| compound | system | functional | remark | result |
|---|---|---|---|---|
| amorphous In-Zn oxide (In:Zn = 2:1) | O atom (bonded to 3 In and 1 Zn; 3.20 Å from the defect) at an O vacancy holding two H (charge 0; as two H on metals; the missing O was bonded to 4 In; nearest metals In at 1.9 Å, In at 2.1 Å, In at 2.4 Å, In at 2.6 Å and In at 3.4 Å) | HSE06 on r²SCAN geometries | such values missed their lab check; a learned potential made the glass | ¹⁷O quadrupolar coupling constant C_Q 2.41 MHz |
| amorphous In-Ga-Zn oxide (In:Ga:Zn = 1:2:1) | O atom (bonded to 1 In and 2 Ga; 3.23 Å from the defect) at interstitial H (charge -1; as a hydroxyl; nearest metals Ga at 2.3 Å, Ga at 2.3 Å, Zn at 2.8 Å, Zn at 3.0 Å and In at 3.0 Å) | LAK on r²SCAN geometries | such values missed their lab check; a learned potential made the glass; metals trap two of the electrons, and in HSE06 such forms are almost never as stable as charge +1; includes a lasting rearrangement of the glass | ¹⁷O quadrupolar coupling constant C_Q 4.20 MHz |
| amorphous In-Ga-Zn-O (In:Ga:Zn = 3:1:2) | O atom (bonded to 3 In and 1 Zn; 2.88 Å from the defect) at an O vacancy holding two H (charge +2; as one H on metal and a hydroxyl; the missing O was bonded to 4 In; nearest metals In at 2.1 Å, In at 2.3 Å, In at 2.3 Å, In at 2.6 Å and Ga at 3.5 Å) | HSE06 on r²SCAN geometries | such values missed their lab check; a learned potential made the glass | ¹⁷O quadrupolar coupling constant C_Q 4.08 MHz |
| amorphous In-Ga oxide (In:Ga = 1:1) | O atom (bonded to 3 Ga; 3.03 Å from the defect) at an O vacancy with one H 3.2 Å away (charge -1; as H on metal; the missing O was bonded to 3 In and 1 Ga; the metals nearest to the vacant site are Ga at 1.7 Å, In at 1.8 Å, In at 2.5 Å, Ga at 3.6 Å and Ga at 3.7 Å) | r2SCAN | such values missed their lab check; a learned potential made the glass; metals trap two of the electrons, and in HSE06 such forms are almost never as stable as charge +1 | ¹⁷O quadrupolar coupling constant C_Q 5.60 MHz; asymmetry η_Q of the quadrupole coupling tensor 0.49 |
| amorphous Ga-Zn oxide (Ga:Zn = 5:1) | O atom (bonded to 3 Ga; 3.21 Å from the defect) at an O vacancy (charge +2; the missing O was bonded to 3 Ga; nearest metals Ga at 1.7 Å, Ga at 2.4 Å, Ga at 2.7 Å, Ga at 2.9 Å and Ga at 3.2 Å) | r2SCAN | such values missed their lab check; a learned potential made the glass | ¹⁷O quadrupolar coupling constant C_Q 4.98 MHz; asymmetry η_Q of the quadrupole coupling tensor 0.49 |
| a-In-Zn-O (cation ratio In:Zn = 1:2) | O atom (bonded to 2 In and 2 Zn; 2.92 Å from the defect) at an O vacancy holding one H (charge +1; as H on metal; the missing O was bonded to 1 In and 3 Zn; nearest metals Zn at 1.7 Å, Zn at 2.0 Å, Zn at 2.3 Å, In at 2.8 Å and In at 3.1 Å) | LAK on r²SCAN geometries | such values missed their lab check; a learned potential made the glass; includes a lasting rearrangement of the glass; the sign means little, as η is near 1 | ¹⁷O quadrupolar coupling constant C_Q 2.60 MHz |
| amorphous In-Ga-Zn-O (In:Ga:Zn = 2:3:1) | O atom (bonded to 2 Ga and 1 Zn at 1.86 to 1.95 Å), sample 7, generated by quenching, no defect introduced | HSE06 on r²SCAN geometries | such values missed their lab check; a learned potential made the glass | ¹⁷O quadrupolar coupling constant C_Q 5.20 MHz |
| a-Ga-Zn-O (cation ratio Ga:Zn = 1:2) | O atom (bonded to 4 Zn; 2.74 Å from the defect) at interstitial H (charge -1; as a hydroxyl; nearest metals Zn at 2.4 Å, Zn at 2.4 Å, Zn at 2.4 Å, Zn at 2.7 Å and Ga at 2.9 Å) | LAK on r²SCAN geometries | such values missed their lab check; a learned potential made the glass; it may ionize in a larger cell; metals trap two of the electrons, and in HSE06 such forms are almost never as stable as charge +1; includes a lasting rearrangement of the glass | ¹⁷O quadrupolar coupling constant C_Q 4.26 MHz |
| a-In-Ga-O (cation ratio In:Ga = 2:1) | O atom (bonded to 3 In and 1 Ga; 3.17 Å from the defect) at interstitial H (charge -1; as H on metal; nearest metals In at 1.9 Å, In at 2.3 Å, Ga at 3.0 Å, Ga at 3.1 Å and In at 3.2 Å) | LAK on r²SCAN geometries | such values missed their lab check; a learned potential made the glass; usually not the lowest form at this charge | ¹⁷O quadrupolar coupling constant C_Q -2.48 MHz |
| amorphous In-Ga-Zn-O (In:Ga:Zn = 1:4:1) | O atom (bonded to 2 Ga and 1 Zn at 1.82 to 1.94 Å), sample 6, generated by quenching, no defect introduced | HSE06 on r²SCAN geometries | such values missed their lab check; a learned potential made the glass | ¹⁷O quadrupolar coupling constant C_Q 5.67 MHz |
| a-In-Ga-O (cation ratio In:Ga = 3:1) | O atom (bonded to 2 In and 1 Ga; 3.59 Å from the defect) at an O vacancy with one H 2.3 Å away (charge -1; as H on metal; the missing O was bonded to 3 In; the metals nearest to the vacant site are In at 1.3 Å, In at 2.0 Å, In at 2.5 Å, In at 3.7 Å and In at 3.8 Å) | r2SCAN | such values missed their lab check; a learned potential made the glass; the structure isn't a minimum in HSE06; it may ionize in a larger cell; metals trap two of the electrons, and in HSE06 such forms are almost never as stable as charge +1 | ¹⁷O quadrupolar coupling constant C_Q 6.05 MHz; asymmetry η_Q of the quadrupole coupling tensor 0.43 |
| amorphous In-Ga-Zn-O (In:Ga:Zn = 1:3:6) | O atom (neighbours Zn at 1.86 Å (which has 3 O), Ga at 1.86 Å (4 O), Zn at 1.95 Å (4 O); 2.97 Å from the defect) at an O vacancy holding one H (charge +1; as H on metal; the missing O was bonded to 4 Zn; nearest metals Zn at 1.8 Å, Zn at 2.1 Å, Zn at 2.7 Å, Zn at 2.8 Å and Ga at 3.5 Å) | r2SCAN | such values missed their lab check; a learned potential made the glass | ¹⁷O quadrupolar coupling constant C_Q 4.23 MHz; asymmetry η_Q of the quadrupole coupling tensor 0.10 |
| amorphous In-Ga-Zn-O (In:Ga:Zn = 3:2:1) | O atom (bonded to 3 In and 1 Ga at 2.08 to 2.24 Å), sample 8, generated by quenching, no defect introduced | HSE06 on r²SCAN geometries | such values missed their lab check; a learned potential made the glass; the sign means little, as η is near 1 | ¹⁷O quadrupolar coupling constant C_Q -2.61 MHz |
| a-Ga-Zn-O (cation ratio Ga:Zn = 1:1) | O atom (bonded to 1 Ga and 3 Zn; 2.93 Å from the defect) at an O vacancy with one H 2.8 Å away (charge -1; as H on metal; the missing O was bonded to 2 Ga and 1 Zn; the metals nearest to the vacant site are Ga at 1.5 Å, Zn at 1.9 Å, Ga at 2.1 Å, Zn at 3.3 Å and Ga at 3.4 Å) | HSE06 on r²SCAN geometries | such values missed their lab check; a learned potential made the glass; metals trap two of the electrons; the sign means little, as η is near 1 | ¹⁷O quadrupolar coupling constant C_Q -3.21 MHz |
| a-Ga-Zn-O (cation ratio Ga:Zn = 1:5) | O atom (bonded to 4 Zn at 1.93 to 1.97 Å), sample 7, generated by quenching, no defect introduced | HSE06 on r²SCAN geometries | such values missed their lab check; a learned potential made the glass | ¹⁷O quadrupolar coupling constant C_Q 1.09 MHz |
| a-In-Zn-O (cation ratio In:Zn = 5:1) | O atom (bonded to 4 In; 3.23 Å from the defect) at an O vacancy (charge +2; the missing O was bonded to 3 In; nearest metals In at 2.3 Å, In at 2.5 Å, In at 3.0 Å, In at 3.6 Å and In at 3.7 Å) | r2SCAN | such values missed their lab check; a learned potential made the glass; includes a lasting rearrangement of the glass | ¹⁷O quadrupolar coupling constant C_Q 1.83 MHz; asymmetry η_Q of the quadrupole coupling tensor 0.74 |